Calculated properties

With PBEsol, we obtain for LaRuPtSi2 in P4/nmm a bulk modulus K of 159 GPa.

With PET-MAD-S 1.6+D3(BJ) (machine-learned potential), we obtain for Hg2STe in I-42d a bulk modulus K of 49 GPa.

With PBEsol, we obtain for NbZn2In in P4/mmm a bulk modulus K of 128 GPa.

Calculations on Na3CrH6 in C2/m with PBEsol yield a bulk modulus K of 34 GPa.

With r²SCAN, we obtain for La4AlGa3O12 in P-1 a bulk modulus K of 185 GPa.

With LDA, we obtain for In2MoO6 in I-42m a bulk modulus K of 159 GPa.

Calculations on SbInF6 in R-3 with GAM (remark: doubtful: it relaxed to a cell whose proportions differ from the given one's by over 8%) yield a bulk modulus K of 13 GPa.

With MACE-MPA-0 (machine-learned potential), we obtain for Eu2MnH6 in P-3m1 a bulk modulus K of 44 GPa.

With PBEsol, we obtain for Ca2Ir4InGe3 in P-4m2 a bulk modulus K of 142 GPa.

With r²SCAN, we obtain for Pt7Ni5 in Pmm2 (remark: doubtful) a bulk modulus K of 226 GPa.

With HSE06, we obtain for Ti4AlC2O in P-6m2 (on the lattice of Ti4GaC2O) a bulk modulus K of 194 GPa.

With PBEsol, we obtain for Sc4PdAg3 in P4/mmm a bulk modulus K of 99 GPa.